Compound  Space group  System  Method  Remark  Result  lab value
Sn2GeSiO8  Pm  -1.5% biaxial strain in the (001) plane  PBEsol  -  volume 10 Å³/atom  -
monoclinic Ga6N5P  No. 8  -  SevenNet-0 (machine-learned potential)  -  energy of formation -0.3 eV/atom  -
AlYO3  P3m1  at 2 GPa  PBEsol  -  lattice constant a 3.312 Å; lattice constant c 6.073 Å; density 4.716 g/cm³; mean distance to the nearest neighbour 1.967 Å; shortest distance from Y to its first shell of neighbours 2.173 Å; longest distance from Y to its first shell of neighbours 2.266 Å  AlYO3 (perovskite, Pnma) at ambient pressure: density 5.35 g/cm³ (from unit-cell volume)
SnMgO2  Aem2  -  rev-vdW-DF2  doubtful  hole mass (harmonic mean over directions) 1.488 m_e  -
tetragonal LaPd2Ge2  No. 139  P = 4 GPa  PBE  -  density of states within about 0.2 eV of the Fermi level 0.551 states/eV per atom  -
wurtzite BP  P63mc  -  rev-vdW-DF2  -  bulk modulus 162 GPa  BP (F-43m): bulk modulus 173 GPa
ZrNi6Si6  P6/mmm  -  MACE-MPA-0 (machine-learned potential)  -  elastic constant C44 92.44 GPa; Poisson's ratio (Hill average) 0.254; longitudinal speed of sound in a polycrystal 7.140 km/s; transverse speed of sound in a polycrystal 4.101 km/s; elastic Debye temperature 588.6 K  -
monoclinic RuPtGeSi  No. 4  -  PBEsol  -  energy of formation -0.4 eV/atom  -
Hf2Zr3O10  R-3m  -  SevenNet-0+D3(BJ) (machine-learned potential)  without LO-TO splitting  top optical phonon 608 cm-1  -
Al2SeS  P-6m2  +1.6% biaxial strain in the (0001) plane  PBEsol0  -  calculated smallest direct gap 3.579 eV  -
orthorhombic ZnPdO2  No. 53  (010) in-plane biaxial strain of +2%, no out-of-plane cell relaxation  PBE  -  mean electron mass 0.50 m_e  -
monoclinic ordered W0.5Mo0.5SeTe  No. 6  ε_[100] = +1%, uniaxial  rev-vdW-DF2  -  longest distance from Se to its first shell of neighbours 2.689 Å; mean transverse strain -0.318 %  -
HfS2  -  freestanding sheet, +1% uniaxial strain along the shortest lattice vector  PBE  -  ionization energy 6.4 eV  -
α-Cr2O3  -  ε_[11-20] = +0.75%, uniaxial  PBEsol  -  largest spin moment on one atom 2.116 μB; energy relative to the unstrained cell 0.304 meV/atom; uniaxial stress, positive in tension 1.449 GPa  unstrained Cr2O3 (R-3c): ordered moment 2.8 μB (for Cr, 4.2 K)
hexagonal ordered W0.5Mo0.5Se2  No. 187  -  PBE+D3(BJ)  -  energy of formation -0.6 eV/atom  -
trigonal YLaAl2O6  No. 164  -  PBE  -  hole mass (harmonic mean over directions) 1.774 m_e; shear modulus (Hill average) 57.04 GPa; Young's modulus (Hill average) 152.5 GPa; elastic constant C11 187.8 GPa; elastic constant C12 124.8 GPa  -
cubic MnSe  No. 225  P = 3 GPa  PBEsol  -  net moment 2.1 μB/atom  -
NaLiFe2F6  Amm2  -0.5% uniaxial strain along [100]  PBEsol  -  lattice constant a 7.363 Å; lattice constant b 2.837 Å; lattice constant c 10.19 Å; density 3.986 g/cm³; mean distance to the nearest neighbour 2.070 Å; shortest distance from F to its first shell of neighbours 2.025 Å  -
AlN  F-43m  +0.8% uniaxial strain along [111]  MEAM (force field)  -  energy relative to the unstrained cell 0.539 meV/atom; uniaxial stress, positive in tension 2.091 GPa  -
LaLuS3  C2/m  -  PBEsol  -  energy of formation -2.0 eV/atom  -
CuPt-ordered InP0.5As0.5  -  ε_biax = +3% in the (10-10) plane  GFN1-xTB (tight binding)  -  energy relative to the unstrained cell 13.07 meV/atom; mean in-plane stress, positive in tension 2.556 GPa  -
hexagonal Sr3BAsO3  No. 194  -  HSE06@PBE  -  calculated smallest direct gap 2.802 eV  -
tetragonal Pt2CuIn  No. 123  uniaxial ε_[100] = +2%, ε⊥ = 0  PBE  -  density of states within about 0.2 eV of the Fermi level 0.276 states/eV per atom; energy relative to the unstrained cell 3.954 meV/atom; uniaxial stress, positive in tension 4.185 GPa  -
cubic CuZr  No. 221  -  LAK  -  volume 18 Å³/atom  -
cubic LuGa3  No. 221  -  PBE  -  elastic constant C44 36.55 GPa; Poisson's ratio (Hill average) 0.273; longitudinal speed of sound in a polycrystal 3.694 km/s; transverse speed of sound in a polycrystal 2.065 km/s; elastic Debye temperature 257.3 K  Debye temperature 187 K (AuCu3 type, single crystal, Bloch-Grüneisen fit to resistivity)
ZrTaCN  P4/mmm  -  MACE-MPA-0 (machine-learned potential)  -  shear modulus (Hill average) 170.7 GPa; Young's modulus (Hill average) 435.1 GPa; elastic constant C11 535.5 GPa; elastic constant C12 259.8 GPa; elastic constant C13 173.1 GPa; elastic constant C33 605.6 GPa  -
CuAu-type In0.5Ga0.5As  -  P = 6 GPa  PET-MAD-S 1.6 (machine-learned potential)  -  lowest optical phonon at the zone centre (negative if imaginary) 55.53 cm⁻¹  -
klockmannite CuSe  -  ε_[0001] = +1%, uniaxial  PBEsol  -  lattice constant a 3.963 Å; lattice constant c 17.38 Å; density 6.008 g/cm³; mean distance to the nearest neighbour 2.353 Å; shortest distance from Cu to its first shell of neighbours 2.288 Å; longest distance from Cu to its first shell of neighbours 2.459 Å  unstrained CuSe (P63/mmc): density 5.99 g/cm³ (298 K); unstrained CuSe (hexagonal, P63/mmc): a = 3.94, c = 17.26 Å
trigonal ordered GaSe0.75S0.25  No. 156  -  rev-vdW-DF2  -  volume 24 Å³/atom  -
orthorhombic CdHgPCl  No. 25  ε_biax = +1.2% in the (010) plane  MACE-MPA-0 (machine-learned potential)  -  lowest optical phonon at the zone centre (negative if imaginary) 45.81 cm⁻¹  -
monoclinic Hf2SiN4  No. 9  -  PBEsol  -  energy of formation -1.5 eV/atom  -
orthorhombic ordered InTe0.5S0.5  No. 69  P = 2 GPa  PBEsol  -  volume 26 Å³/atom  -